Al (space group Fm-3m), under a constant hydrostatic pressure of 8 GPa, in tension along [111], other stresses relaxed, stress and strain counted from the hydrostatic state | GGA-PBEsol (remark: past the first instability in r2SCAN) | true stress σ at a tensile strain of 35%: 19.7 GPa | true stress σ at a tensile strain of 37.5%: 19.7 GPa | true stress σ at a tensile strain of 40%: 19.7 GPa | true stress σ at a tensile strain of 42.5%: 19.6 GPa | true stress σ at a tensile strain of 45%: 19.4 GPa | true stress σ at a tensile strain of 47.5%: 19.2 GPa
amorphous In-Ga oxide (In:Ga = 1:1), O atom (bonded to 2 In and 2 Ga; to 1 In and 2 Ga without the defect; 2.96 Å from the defect) at an O vacancy (charge 0; the missing O was bonded to 3 In; nearest metals In at 1.7 Å, In at 1.9 Å, In at 2.6 Å, Ga at 3.4 Å and Ga at 3.5 Å) | HSE06 on r2SCAN geometries (remark: such values missed their lab check; a learned potential made the glass) | ¹⁷O quadrupolar coupling constant C_Q: -2.97 MHz
gaseous isopropoxodimethylaluminium dimer ([AlMe2(OiPr)]2), Al atom (bonded to 2 O and 2 C; one of 2 alike), molecule in vacuo | r2SCAN ΔSCF on r2SCAN+rVV10 geometries (remark: its lab check passed, but lacked some of these elements; its calibration, in a metal, may not carry over) | Al 2p3/2 CEBE (vs. vacuum, calibrated to one measured line): 78.83 eV
amorphous TiO2 with 4.1 OH per 100 Å² of surface, reaction [C6H6N]* + MoCl5 → Cl* + [C6H6N]MoCl4 at a full inhibitor layer of aniline (bound by aniline + OH* → C6H6N* + H2O; 2.7 per nm²), simulation cell cross-section 1.46 nm² | optB88-vdW//r2SCAN+rVV10 (remark: not checked against measurements; one patch of a glass that a learned potential made) | reaction energy to the fully separated products, referenced to the separated reactants: -0.52 eV
180° domain wall on the (10-10) plane in wurtzite Ga0.750La0.250N, zigzag IDB*, single disorder realization, 216 sites | r2SCAN+rVV10 | mean Ga bond length inside a domain: 1.985 Å | mean La bond length inside a domain: 2.396 Å | mean Ga bond length at the domain wall: 1.973 Å | mean La bond length at the domain wall: 2.420 Å
Ta on W's site beside a vacancy of Se in free-standing monolayer 2H-WSe2 | HSE (remark: not checked against measurements) | formation energy when neutral (from bcc Ta, bcc W and solid Se): 2.10 eV
amorphous InGaZnO4 (cooled at 270 K/ps), Zn atom (neighbours O at 1.95, 2.01, 2.04 and 2.47 Å; H at 1.70 Å; nearest metal Zn at 3.01 Å; 1.7 Å from the defect) at an O vacancy holding one H (charge +1; as H on metal; the missing O was bonded to 2 In and 2 Zn; nearest metals Zn at 1.7 Å, Zn at 2.0 Å, In at 2.1 Å, In at 3.0 Å and In at 3.5 Å) | HSE06 on r2SCAN geometries (remark: such values missed their lab check; a learned potential made the glass) | ⁶⁷Zn quadrupolar coupling constant C_Q: 11.4 MHz | asymmetry parameter η of the electric field gradient tensor: 0.74
clean Si-Co-Si trilayer-terminated CoSi2(111), surface Si atom (bonded to 3 Co and 2 Si, and to C of the adsorbate; 0.1 Å below the adsorbate-free surface's top heavy atom) beside intact adsorbed CF3COOH, adsorption density 0.91 nm⁻² | r2SCAN+rVV10 (remark: at best metastable, as a reacted form is lower) | smallest bond length d(Si–Co): 2.32 Å | maximum Si–Co bond length: 2.41 Å | lower end of the Si–Si bond-length range: 2.50 Å | longest Si–Si bond length: 2.51 Å | Si–C bond length to the adsorbate: 2.03 Å